DFT results

compound; space group; case; theory; remark; result
the reaction CH3CH2OH* → CH3CHOH* + H* on Ir(111) precovered with 1.9 (MeCp) per nm²; -; 1.61 nm² cell; RPBE//rev-vdW-DF2; -; activation barrier for the back reaction starting from separately adsorbed products 0.64 eV
pristine Al(111); -; "band of the skeletal bend at N bonded to two Al and two C (mixed with the symmetric Al-N stretch of N bonded to two Al and two C; one mode per cell) at the reacting site before the step SiMe3* → SiMe2* + Me* (earlier: SiMe3(NMe2) dissociates at its bond to NMe2), computational cell 1.1 nm² in area"; PBEsol; such values missed their lab check in r2SCAN+rVV10; harmonic wavenumber 490 cm^-1
reaction Ru(C6H6)(chd)* → Ru(chd)* + C6H6* on Ru(10-11); -; chd: 1,3-cyclohexadiene; harmonic transition-state theory on rev-vdW-DF2; "this method missed its lab check on barriers; an adsorbate's ring lies on the surface, and has nearly left its metal; the path may rise further; only an estimate, as no saddle converged; further bonds break past the saddle"; log10 of the backward rate constant in site⁻¹ s⁻¹ at 300 °C and unit coverages -20.3
monoclinic HfO2(-111), initially bare, with O replaced by 2 Cl at 1.5 per nm²; -; recoil ejection of HfCl from the surface, Hf at z_top − 2.49 Å (z_top = highest atom), HfCl kicked as one unit along the outward normal with its shared ligands, bonded to the surface via 6 Hf-O, 1 Hf-Cl and 1 Cl-Hf, A = 1.31 nm², T = 0 K, 24.13 eV recoil, single trajectory; r2SCAN molecular dynamics; -; "ΔE_pot at 96.6 fs 9.85 eV; ΔE_pot at 115.99 fs 12.58 eV; ΔE_pot at 138.43 fs 14.13 eV; ΔE_pot at 164.83 fs 15.04 eV; ΔE_pot at 191.07 fs 16.18 eV; ΔE_pot at 219.35 fs 16.51 eV"
Pca2₁ HfO2 with Y on 6.25% and Mo on 3.12% of the cation sites; -; 0 GPa, Hf29Y2MoO64 quasirandom supercell, single configuration, single domain, 1-axis on the long axis, 3-axis on the polarization vector as defined from cubic fluorite; HSE06; not checked against measurements; "elastic modulus C11 321 GPa; elastic modulus C22 393 GPa; elastic modulus C33 394 GPa; elastic modulus C23 122 GPa; elastic modulus C13 89 GPa; elastic modulus C12 117 GPa"
SiO2 with an underlying Si3N4 layer; -; "Si atom (bonded to 1 O at 1.65 Å and 3 N at 1.72 to 1.76 Å; 3.0 Å from the defect's centre; 1.8 Å into the amorphous Si3N4 from the interface) at an N dangling bond (backed by two Si) with Se in place of the N (charge 0; 4.2 Å into the amorphous Si3N4 from the interface) in a stack"; r2SCAN ΔSCF on HSE06 geometries; "atoms' shifts narrowly missed their lab check; one small model of the interface; the frozen core made Si's shifts 12% too large in test molecules"; ΔEB(Si 2p) relative to the same atom in the defect-free system 0.02 eV
O site occupied by N in a stack of amorphous SiO2 between two TaN(001) contacts with an extra 4.0 O per nm²; -; within the amorphous SiO2 layer, d = 9.5 Å from the electrode's outermost plane, interface 1, 2 Si neighbours, 8.0×10¹³ cm^-2; LAK; "one site in one model; not checked against measurements"; formation energy at the Fermi energy of the electrode, using N2 and O2 molecules as chemical potential references 4.86 eV
rutile (TiO2); -; W substitutional on Ti, charge 0, spin 1, about Cs symmetry, nucleus: Ti with 6 O at 1.93 to 2.00 Å, 3.56 Å from the atom with the most spin; PBEsol on HSE06 geometries; "hardly checked against measurements for such a metal; much of the isotropic part may be the PAW potential's error; the orbital term is left out, and may be large"; isotropic HFCC of titanium-47 -4.69 MHz
α-Bi2Te3; -; Cd substitutional on Bi; HSE06; -; "closest cadmium–tellurium distance, charge state -1 2.93 Å; off-center displacement of Cd (charge state -1) 0.21 Å"
β-Si3N4; -; Mg substitutional on Si adjacent to antisite Si on the N sublattice, charge +3, on the N site with 3 Si at 1.73 to 1.74 Å, atom: N with 4 Si at 1.84 to 1.90 Å, 4.5 Å from the defect; PBEsol ΔSCF on r2SCAN geometries; such values missed their lab check; "N 1s BE shift referenced to the same crystallographic site in the pristine host 2.69 eV; N 1s binding energy minus its site-averaged value in the defect-free lattice 2.79 eV"
ordered Hf0.5Zr0.5O2; Pc; F substitutional on O adjacent to a N substitutional on O, polar orthorhombic phase, Hf and Zr in alternate (001) planes, charge -1, spin 1/2, on the O site with 1 Hf and 2 Zr at a mean 2.11 Å and the O site with 2 Hf and 2 Zr at a mean 2.19 Å, about C1 symmetry, nucleus: Hf with 7 O at 2.06 to 2.23 Å, 3.38 Å from the atom with the most spin; r2SCAN on HSE06 geometries; "hardly checked against measurements for such a metal; the isotropic part lacks core polarization"; "¹⁷⁷Hf Fermi contact hyperfine interaction 21.4 MHz; ¹⁷⁷Hf anisotropic hyperfine parameter b (A∥ = a + 2b) -0.83 MHz"
the reaction Si2Cl6* → 2 SiCl3* on Si-terminated TaSi2(10-12) precovered with 15.7 F per nm²; -; 1.53 nm² cell; r2SCAN+rVV10//rev-vdW-DF2; "the same calculation in rev-vdW-DF2 missed its lab check on clean surfaces' barriers; the layer has a lower arrangement that the search missed; the barrier may be far too high, as the path may not begin at the reactant's lowest pose; the surface itself rearranges; counts from the reactant's rearranged layer; the top may be too high, as its layer is in a higher form than the reactant's; the search may have missed a lower arrangement of the layer; may include a further rebuilding of the surface; further bonds break past the saddle"; "saddle-point energy with respect to the gaseous reactant 4.02 eV; ETS(covered) − ETS(clean), both relative to the gas phase 3.65 eV"